We ran r2SCAN on Ba₂Ca(BO₃)₂ (C2/m, monoclinic) and found that its bulk over shear modulus is 2.28, its longitudinal sound speed is 5.39 km/s, its transverse sound speed is 2.83 km/s, its mean sound speed is 3.17 km/s, its Debye temperature is 393 K and its minimum lattice thermal conductivity is 1.1 W/(m K). When AgRhS₂ (R-3m, rhombohedral) is calculated with r2SCAN, the bulk over shear modulus is 3.89, the longitudinal sound speed is 4.73 km/s, the transverse sound speed is 2.07 km/s, the mean sound speed is 2.34 km/s, the Debye temperature is 259 K and the minimum lattice thermal conductivity is 0.69 W/(m K).